First-principles data

- •N≡Si2Ga dangling bond with an added H, near the interface of Si₃N₄ on polar-face Al₀.₂₅Ga₀.₇₅N, 1.4 Å into the a-Si₃N₄ layer from interface 1 with the (0001) metal face of Al₀.₂₅Ga₀.₇₅N: HSE06 (remark: one site in one model) total spin moment in charge state 0 0.00 μB
- Ru₂Al₃ (I4/mmm), randomly distributed substitutional Ru on Al sites, defect site fraction 6.0/100 overall, 10% on Al sites, spin-polarized with FM initial guess: PBEsol root mean square deviation (RMSD) of atomic positions from the lattice sites 0.09 Å, maximum principal strain of any cell against the equal-volume ideal crystal, uncertainty up to 2 percentage points 2.1 %
- otherwise clean Si0.75Ge0.25(001)-2×1, band of the Si-Cl stretch of Cl bonded to Si (one mode per cell) at the reacting site before the step Cl* + H* → HCl(g) (at the two atoms of one dimer (Si-Cl and Si-H)), computational cell 2.4 nm² in area: rev-vdW-DF2 ω_harm 492 cm-1
- aluminum nitride, Zr–vacancy complex (ZrAl–VN), charge -1, spin 1/2, about Cs symmetry, nucleus: Al with 4 N at 1.87 to 1.90 Å, 3.32 Å from the atom with the most spin, mean of 2 alike: HSE06 ²⁷Al nuclear quadrupole coupling constant (NQCC) 1.95 MHz, EFG asymmetry parameter η 0.73, net unpaired spin inside the atomic Voronoi polyhedron 0.002 electrons, s-orbital spin population in the atom's PAW sphere 0.001 electrons, atomic p spin population ρ_p (PAW sphere) 0.001 electrons
- initially bare wurtzite ZnO(10-10), after adsorbing 6.0 H per nm², removal of one surface atom as H2O(g), 1.34 nm² cell: HSE06//r²SCAN+rVV10 (remark: not checked against measurements; an upper bound) energy of removal at the most favourable site found, using surface ligands where any are needed 1.46 eV
- diamond cubic Si (Fd-3m), Ge on Si's site next to Se on Si's site, net spin 0 μB at charge +2 and 1 μB at charge +1: HSE06 (remark: such values missed their lab check) Franck–Condon relaxation energy in charge state +2 after a vertical transition from charge state +1 0.03 eV, electron–phonon coupling strength (Huang–Rhys factor) in charge state +2, from the geometry of charge state +1 0.87, 1D effective phonon energy ħΩ, charge +2, +2/+1 CCD 32 meV, Franck–Condon relaxation energy in charge state +1 after a vertical transition from charge state +2 0.03 eV, electron–phonon coupling strength (Huang–Rhys factor) in charge state +1, from the geometry of charge state +2 0.87, 1D effective phonon energy ħΩ, charge +1, +2/+1 CCD 32 meV
- non-crystalline In-Ga oxide of metal composition In:Ga = 1:2, In atom (bonded to 6 O; to 5 O without the defect; 3.38 Å from the defect) at interstitial H (charge +1; as a hydroxyl; nearest metals Ga at 2.4 Å, In at 2.6 Å, Ga at 3.1 Å, Ga at 3.2 Å and In at 3.2 Å): r²SCAN (remark: such values missed their lab check, which had only other elements; a learned potential made the glass; includes a lasting rearrangement of the glass) quadrupole coupling constant C_Q of ¹¹⁵In -159 MHz, EFG asymmetry parameter η 0.51
- rutile tin dioxide (P4₂/mnm), Al–F complex (AlSn–FO), charge +1, spin 1/2, about Cs symmetry, nucleus: Sn with 6 O at 2.02 to 2.24 Å, 2.24 Å from the atom with the most spin: HSE06 (remark: the isotropic part lacks core polarization) principal ¹¹⁹Sn hyperfine coupling constant of smallest magnitude 78.7 MHz, intermediate-magnitude principal value of the ¹¹⁹Sn hyperfine tensor 81.0 MHz, largest-magnitude principal value of the ¹¹⁹Sn hyperfine tensor 93.8 MHz
- Re single atom on free-standing 1L 1H-MoS₂ with three S column vacancies about one ring, at the first-order saddle point of the penetration path: r²SCAN+rVV10 ΔE_def(sheet) 5.43 eV
- dissociation of adsorbed SiH₂I₂ into adsorbed SiH₂I and adsorbed I on the Si-terminated (011) surface of IrSi (b < a < c setting) precovered with 7.6 Si per nm², slab area 1.57 × 10⁻¹⁴ cm² per cell: r²SCAN+rVV10//rev-vdW-DF2 (remark: not checked against measurements; the surface itself rearranges) reaction energy relative to isolated adsorbed species, without coadsorbate interactions -1.28 eV
- Zr-substituted GaAs (F-43m, Ga-site dopant fraction 6.25%, dopant concentration 1.4×10²¹ cm⁻³), periodically repeated neutral dopants, lattice constants fixed at the undoped r2SCAN values, no SOC: LAK on r²SCAN geometries (remark: not checked against measurements) calculated doped-minus-undoped band gap difference using the host-like band edges 0.320 eV
- Cu substituting for Co at the Σ9 (221)[1-10] symmetric tilt grain boundary of fluorite CoSi₂, GB solute coverage = 0.79 atoms nm⁻²: PBEsol (remark: not checked against measurements) segregation energy from the same sort of site in bulk CoSi₂ (negative if bound) at the most stable site -0.07 eV
- a free-standing (110) film of 6 cation layers cut from rutile (P42/mnm) SnO2, 2×1 cell, bare, doped with 2 Ga for Sn and 1 O vacancy per 43 Å² cell, dopants in the second cation layer: r²SCAN+rVV10 (remark: this method missed its lab check) E_seg(Ga) vs. slab center, negative means segregation is favored 0.035 eV per Ga
- cyclo[CH₂CH₂CH₂CHCH]_ads → cyclo[CH₂CH₂CHCHCH]_ads + H_ads at the platinum (111) surface: harmonic transition-state theory on optB88-vdW//rev-vdW-DF2 (remark: the same calculation in rev-vdW-DF2 missed its lab check on barriers) log10(k_f/s⁻¹) at 200 °C 5.3, log10(k_f/s⁻¹) at 300 °C 6.7, log10(k_f/s⁻¹) at 400 °C 7.7, log10 of the reverse reaction rate per site in s⁻¹ at unit coverages and 300 °C 5.1, log₁₀ of the surface reaction probability per collision from the gas phase at 300 °C 0.0
- theta-aluminum oxide, Ga–N complex (GaAl–NO), global-minimum configuration found for each charge state: DD-r²SCAN (remark: the supercell may bias an open shell's anisotropy; not checked against measurements) lowest eigenvalue of the elastic dipole tensor in charge state 0 (positive for lattice expansion) 4.1 eV, P_2 (q = 0), elastic dipole tensor eigenvalue with P_1 ≤ P_2 ≤ P_3 (positive for expansion) 7.2 eV, largest eigenvalue of the defect force-dipole tensor at charge 0 (positive when the defect expands the lattice) 7.4 eV
- gas-phase channel e⁻ + LaCl₃·C4H8O → LaCl₂·C4H8O + Cl⁺ + 2 e⁻, thf: tetrahydrofuran: ωB97M-V//ωB97X-D3(BJ) (remark: not checked against measurements) thermochemical reaction threshold ΔE(0 K) 18.69 eV
- antipolar orthorhombic (Pbca) Hf0.5Zr0.5O2 with Al on 6.25% of the cation sites, Ti on 3.12% of the cation sites and compensating vacancies on 1.56% of the O sites, stress-free, one quasi-random Zr15Hf14Al2TiO63 cell: r²SCAN+rVV10 ECN of Ti 5.2, average first-shell bond length of Ti 1.961 Å, ECN of O 3.4, average first-shell bond length of O 2.114 Å
- GeO₂ film on the Ge(001) substrate, O atom (bonded to 2 Ge at 1.77 to 1.83 Å with an angle of 134°; 2.8 Å from the defect's centre; 4.8 Å into the amorphous GeO2 from the interface) at an O vacancy (charge 0; 3.5 Å into the amorphous GeO2 from the interface) in a stack: HSE06 ΔSCF (remark: atoms' shifts narrowly missed their lab check; one small model of the interface) change in the same atom's O 1s binding energy on introducing the defect -0.40 eV
- clean monoclinic HfO₂(001) slab, C atom (bonded to H and 2 C; one of 3 alike) of intact adsorbed pyridine, coverage 0.95 × 10¹⁴ cm⁻²: PBEsol ΔSCF on r²SCAN+rVV10 geometries (remark: not checked against measurements; the surface is metastable, as it has a lower form; a bond of the surface opens) C 1s core-level shift relative to C bonded to H and 2 C in gas-phase pyridine, averaged over 3 such atoms 0.28 eV
- Ta₄N₅ (I4/m), C at a vacancy trap on the Ta sublattice, C coordinated to 1 N, host N displaced off-site, vacancy formation energy included, C referenced to diamond and removed Ta to elemental Ta: r²SCAN (remark: not checked against measurements; a site further from the vacancy may bind it more) dissolution energy neglecting zero-point vibrations 4.96 eV
- gallium nitride, Fe–Sn complex (FeGa–SnGa), global-minimum configuration found for each charge state: HSE06 (remark: not checked against measurements) lowest principal value of the elastic dipole tensor for q = +1, E_F = E_VBM (positive = expansive) 7.1 eV, median eigenvalue of P_ij for q = +1 and E_F = E_v (positive = lattice expansion) 10.6 eV, maximum eigenvalue of the elastic dipole tensor P_ij for q = +1 and E_F = E_VBM (positive = expansive) 10.7 eV
- R3m phase of InGaZnO₄ with germanium impurities occupying 4% of the zinc lattice sites (4.9×10²⁰ per cm³), layered Ga/Zn ordering, periodically repeated neutral impurities, r2SCAN lattice of the pure host crystal, spin-orbit coupling not included: TASK on r²SCAN geometries (remark: the same calculation in HSE06 missed its lab check) calculated band gap change of the undoped host at the same electron concentration in a jellium background -0.027 eV, shift of the absorption edge to higher energy in the dopant-free host with the same number of extra electrons in jellium 1.041 eV, optical effective mass m*_opt of the dopant-free host with as many extra electrons and a uniform neutralizing background 0.417 m0, bare plasma energy of the jellium-doped host at the same electron density 1.80 eV
- alpha-quartz SiO2 (P3221), C on O's site next to interstitial Li, charge 0, spin 1/2, about C1 symmetry, nucleus: O with 2 Si at 1.61 to 1.62 Å, 2.8 Å from the atom with the most spin: HSE06 atomic p spin population ρ_p (PAW sphere) 0.022 electrons
- gaseous SiMe3(hfac), name: (hexafluoroacetylacetonato)trimethylsilane: G0W0@ωB97X-D3(BJ)//ωB97X-D3(BJ) (remark: not checked against measurements) binding energy of occupied level 28, counted from the highest, with levels of like energy grouped 24.8 eV, binding energy of occupied level 29, counted from the highest, with levels of like energy grouped 26.1 eV, binding energy of occupied level 30, counted from the highest, with levels of like energy grouped 33.0 eV, binding energy of occupied level 31, counted from the highest, with levels of like energy grouped 38.4 eV, binding energy of occupied level 32, counted from the highest, with levels of like energy grouped 41.2 eV
- one strontium atom on an unsupported 1H-WS₂ monolayer with two neighbouring sulfur vacancies on the upper side, adsorption from the upper side, relaxed: r²SCAN+rVV10 net atomic charge of Sr from Bader analysis 1.50 e, Hirshfeld spin moment of Sr 0.00 μB, M_tot 0.0 μB, shortest Sr–S distance d_min 3.03 Å, shortest Sr–W distance d_min 3.25 Å
- non-crystalline In-Zn oxide of metal composition In:Zn = 1:3, Zn atom (bonded to 4 O; 3.38 Å from the defect) at an O vacancy holding two H (charge +2; as one H on metal and a hydroxyl; the missing O was bonded to 4 Zn; nearest metals Zn at 1.9 Å, Zn at 1.9 Å, Zn at 2.1 Å, Zn at 3.2 Å and Zn at 3.4 Å): HSE06 on r²SCAN geometries (remark: such values missed their lab check; a learned potential made the glass) zinc-67 quadrupolar coupling C_Q -15.3 MHz
- CH₃CHCH₂* → CH₃CCH₂* + H* step on the (001) face of Al/Cu-terminated η2-CuAl, indexed with b < c < a: harmonic transition-state theory on optB88-vdW//rev-vdW-DF2 (remark: the same calculation in rev-vdW-DF2 missed its lab check on barriers) log10(k_f/s⁻¹) at 200 °C 1.7, log10(k_f/s⁻¹) at 300 °C 3.8, log10(k_f/s⁻¹) at 400 °C 5.2, log10 of the reverse reaction rate per site in s⁻¹ at unit coverages and 300 °C 8.0, log₁₀ of the surface reaction probability per collision from the gas phase at 300 °C -2.0
- Mo₃Al (Pm-3n), B at a vacancy trap on the Al sublattice: PBEsol on rescaled r²SCAN geometries (remark: not checked against measurements) log10 of the vacancy-to-host-atom ratio at which half of the boron is trapped at 100 °C -62.4, log10 of the vacancy-to-host-atom ratio at which half of the boron is trapped at 400 °C -34.8, log10 of the vacancy-to-host-atom ratio at which half of the boron is trapped at 800 °C -22.1
- amorphous 3:2:1 indium-gallium-zinc oxide, O atom (bonded to 3 In; to 2 In and 1 Ga without the defect; 3.46 Å from the defect) at an O vacancy (charge +2; the missing O was bonded to 1 In and 2 Ga; nearest metals Ga at 1.9 Å, Ga at 2.1 Å, In at 2.1 Å, In at 3.3 Å and Ga at 3.5 Å): r²SCAN (remark: such values missed their lab check; a learned potential made the glass; includes a lasting rearrangement of the glass) NQCC C_Q for ¹⁷O 5.84 MHz, EFG asymmetry parameter η 0.73
- amorphous 1:3:2 indium-gallium-zinc oxide, In atom (with a share of the trapped electrons; neighbours O at 2.16, 2.25, 2.27 and 2.28 Å; nearest metal Zn at 2.72 Å; 1.8 Å from the defect) at an O vacancy (charge 0; the missing O was bonded to 2 In and 2 Zn; nearest metals Zn at 1.4 Å, In at 1.8 Å, Zn at 2.3 Å, In at 3.1 Å and Zn at 3.2 Å): HSE06 on r²SCAN geometries (remark: such values missed their lab check, which had only other elements; a learned potential made the glass) quadrupole coupling constant C_Q of ¹¹⁵In -340 MHz, EFG asymmetry parameter η 0.83
- diamond(111) surface with a full monolayer of F, one per top C atom, etch step (*C)3CF + HF(g) → (*C)2CF2 + *CH (HF breaking the C-C back bond), simulation box with 0.88 nm² in-plane area: r²SCAN+rVV10 (remark: its k-points omit Γ, so the gap may be too wide) slab HOMO energy vs. vacuum before the reaction step -8.28 eV, slab conduction band minimum (CBM) including surface states, relative to vacuum, before reaction -5.20 eV
- single Ir impurity atom in glassy SiO₂ with 1 OH group to 6 Si, averaged over cells with only the lowest-energy site of each counted: r²SCAN (remark: not checked against measurements; the glass is a bond-switching model) double donor level (+2/+1) above E_v 0.96 eV, donor level (+1/0) above E_v 2.43 eV, acceptor level (0/-1) above E_v 3.88 eV